First-principles data

1. anti-Ruddlesden-Popper Ba4Sb2O (I4/mmm): r2SCAN formation energy -1.80 eV per atom
2. ZnCdSc4Se8 (C2): PET-MAD-S 1.6 (machine-learned potential) lowest optical phonon at the zone centre (negative if imaginary) 31.03 cm⁻¹
3. Sc2InAlN4 (R-3m): SCAN hole mass (harmonic mean over directions) 0.665 m_e
4. Al2Co3Hf (No. 191): revPBE net magnetic moment 0.15 μB per atom
5. SrBa2O3 (No. 164): PBE bulk modulus 72 GPa
6. HgCdTe2 (No. 123), +1.5% uniaxial strain along [001]: PET-OMat-S (machine-learned potential) energy relative to the unstrained cell 1.259 meV/atom, uniaxial stress, positive in tension 0.904 GPa
7. beta-Ga2Se3 (Cc), -1.5% biaxial strain in the (100) plane, other dimensions held: HSE06@PBE theoretical smallest direct gap 1.814 eV [lab value: unstrained Ga2Se3 (β, Cc): band gap = 1.98 eV (300 K, electrical)]
8. SnGeO4 (Cmmm), +1.5% uniaxial strain along [001]: PBEsol lattice constant a 6.415 Å, lattice constant b 6.535 Å, lattice constant c 3.099 Å, density 6.527 g/cm³, mean distance to the nearest neighbour 1.934 Å, shortest distance from Sn to its first shell of neighbours 2.039 Å
9. Cd4SeTe3 (No. 160), +3% biaxial strain in the (10-10) plane, other dimensions held: PET-OMat-S (machine-learned potential) energy relative to the unstrained cell 15.16 meV/atom, mean in-plane stress, positive in tension 2.193 GPa
10. TiHfO2 (No. 174): TPSS theoretical band gap 0.00 eV
11. Ga6In6TeS2Se9 (No. 157), +3.6% biaxial strain in the (0001) plane: GLLB-SC theoretical band gap 0.33 eV
12. Ta2Bi3N3O4 (No. 119): MACE-MPA-0 (machine-learned potential) lowest optical phonon at the zone centre (negative if imaginary) -182.2 cm⁻¹